Computed values

Task: estimate the HSE06 ΔSCF on r²SCAN+rVV10 geometries result for a surface Ti atom (bonded to 5 O, and to O of the adsorbate; 1.2 Å below the adsorbate-free surface's top heavy atom; one of 2 alike) beside reacted acetylacetone (enol) (split into C5H7O2 (on Ti) and H (on O)) on bare rutile-phase TiO2 (110) substrate (areal coverage of 0.87 per square nanometer) (remark: other products may be lower; less sure, as electrons probably drifted into a level that the hole pulls down; less sure for a transition metal in a compound).
Answer: XPS chemical shift of Ti 2p3/2 from the substrate component 0.25 eV